Simulation summary

* GaAs (F-43m) with Zr on 1.56% of the Ga sites (3.4×10²⁰ cm⁻³), periodic array of neutral dopants, at the undoped r2SCAN lattice: r2SCAN (remark: not checked against measurements; dopant states pin the Fermi level, so the carrier count is an estimate) difference in Fermi level depth in the conduction band (with SOC minus without, undoped host, rigid bands, equal electron count) 0.002 eV